Crystal & Symmetry & Functional & Density ρ [g/cm³] & Formation energy ΔE_cp relative to the most competing phases [meV/atom] & Energy of cohesion [eV atom⁻¹] \\
\hline
orthorhombic CsBi2F7 & Cmm2 & r2SCAN & 5.91 & 17 & 3.84 \\